(10-10)-oriented In2S surface (P31m), 11.4 Å thick film by DFT-r2SCAN → theoretical smallest direct gap 0.446 eV